First-principles data

* TaNbTiVO8 (Cm, No. 8): LDA density of states within about 0.4 eV of the Fermi energy 0.410 states/eV per atom, degree of spin polarisation around E_F 48.07 %, largest atomic spin magnetic moment 1.281 Bohr magnetons
* In2GaAs3 (C222_1, No. 20): MACE-MPA-0 (machine-learned potential) volume 28 Å3/atom
* LiLu4InS8 (F-43m, No. 216): HSE06 computed smallest direct gap 1.802 eV
* ordered Sn0.75Ge0.25Te0.75Se0.25 (R3m, No. 160), -1% biaxial strain parallel to (0001): PET-OMat-S (machine-learned potential) volume 31 Å3/atom
* HfZrTiGeO8 (I-4, No. 82), ε_[001] = +0.75%, uniaxial: PET-MAD-S 1.6 (machine-learned potential) volume 11 Å3/atom
* Ti2N2O (Cc), -3.6% biaxial strain in the (001) plane, other dimensions held: PBE mean nearest-neighbor separation 1.859 Å, smallest first-neighbour distance of nitrogen 1.832 Å, maximum distance from N to its first-shell neighbors 2.231 Å
* CuNi3Sn2Bi (Cm, No. 8), ε_[001] = -1%, uniaxial: PBEsol volume 17 Å3/atom
* anhydrous magnesium chloride (P4_2/mnm, No. 136): HSE06@PBE computed band-gap energy 6.0 eV [experiment: MgCl2 (R-3m): band gap = 9.2 eV]
* RuCoIrSi6 (Imm2, No. 44): PET-OMat-S (machine-learned potential) bulk modulus B 168 GPa
* ordered InGa0.5Al0.5O3 (P-6m2, No. 187): PBEsol shear modulus (VRH average) 82.84 GPa, E_VRH 217.2 GPa, stiffness matrix element C11 288.5 GPa, stiffness matrix element C12 153.5 GPa, stiffness matrix element C13 136.0 GPa
* gallium orthotantalate (P1, No. 1): TPSS (remark: doubtful: it includes the strain energy of another functional's geometry) energy relative to the P3121 ordering 0.448 meV/atom
* LuBiTa2Se8 (Cm, No. 8): HSE06 computed smallest direct gap 1.287 eV